DFT results

Within r²SCAN+rVV10, a (110)-oriented Hg2Ag2Zr15Sb surface [#84] is found to have a surface energy γ of 2.01 J/m^2. Within r²SCAN, the (130) surface of Ba4Y2Cu5FeO14 [Cmmm] is found to have a surface energy γ of 1.04 J/m^2. Within r²SCAN, a (111)-oriented FeTaGe surface [#216] is found to have a surface energy γ of 2.16 J/m^2. Within r²SCAN, the (100) surface of ZnBe15Se16 [C2/m] (remark: perhaps lowered by a distortion) is found to have a surface energy γ of 0.12 J/m^2.